r2SCAN molecular dynamics predicts that one impact of a neutral 25 eV Ar atom on Si(100)-(2×1), with one H on each dimer atom, after adding 5.1 HF per nm² (incident along the surface normal, on a trajectory passing 1.55 Å from the F atom 0.4 Å above the top and 1.44 Å from the Si atom 0.5 Å below the top, substrate at 0 K) (remark: not checked against measurements; a longer run might end differently; one trajectory, not a mean) has a number of the slab's bonds left broken (between the atoms that remain, after relaxing) of 0.00 and a number of new bonds in the slab (between the atoms that remain, after relaxing) of 0.00.